HSE06 run on gallium arsenide (GaAs), point defect Fe_i, charge +1, spin 3/2, about C3v symmetry, nucleus: Ga with 4 As at 2.45 to 2.47 Å, 4.74 Å from the atom with the most spin, mean of 3 alike (remark: the isotropic part lacks core polarization) finished: ⁶⁹Ga principal hyperfine coupling constant (smallest in magnitude) = 5.01 MHz, intermediate-magnitude principal value of the ⁶⁹Ga hyperfine tensor = 5.25 MHz, principal value of A(⁶⁹Ga) with the greatest magnitude = 6.39 MHz
HSE06 run on wurtzite GaN (space group P63mc), Ca on Ga's site next to P on N's site, charge 0, spin 1/2, about C3v symmetry, nucleus: Ga with 4 N at 1.94 to 1.95 Å, 4.48 Å from the atom with the most spin, mean of 6 alike (remark: the isotropic part lacks core polarization) finished: ⁶⁹Ga principal hyperfine coupling constant (smallest in magnitude) = -4.70 MHz, intermediate-magnitude principal value of the ⁶⁹Ga hyperfine tensor = -7.94 MHz, principal value of A(⁶⁹Ga) with the greatest magnitude = -8.31 MHz